- AlB3N3P (Pmm2): GW (G₀W₀@PBEsol) theoretical minimum direct band gap 2.454 eV
- Zn₅C₂Te (P6̄2m), (0001) plane strained biaxially by -2%: DFT-PBE strain energy 6.667 meV atom⁻¹, average in-plane stress (tensile positive) -3.210 GPa
- Sc₂PbZrO₆ (Pmn2₁): DFT-HSE06 theoretical minimum direct band gap 4.335 eV
- ordered CoGe₀.₂₅Si₀.₇₅ (R3), (0001) plane strained biaxially by -0.75%: DFT-PBEsol cell volume per atom 10.8 Å³/atom